[DFT-PBE] YAuAl3 (I4mm, tetragonal): magnetization M = 0.00 Bohr magnetons per atom